rev-vdW-DF2 predicts that rhombohedral ZnPbSe<sub>2</sub> [R3m, rhombohedral] has a harmonic average of the effective mass of holes over crystal directions of 0.788 mₑ.